First-principles data

At the HLE16 level, HfZrPdS6 (P1) (+2% biaxial strain in the (010) plane) shows a hole mass (harmonic mean over directions) of 0.831 m_e. At the DFT (PBEsol) level, hexagonal Zr2NiSbP (#194) (+2.4% biaxial strain in the (0001) plane) shows a density of states within about 0.2 eV of the Fermi level of 0.452 states/eV per atom, an energy relative to the unstrained cell of 9.711 meV/atom and a mean in-plane stress, positive in tension of 3.898 GPa.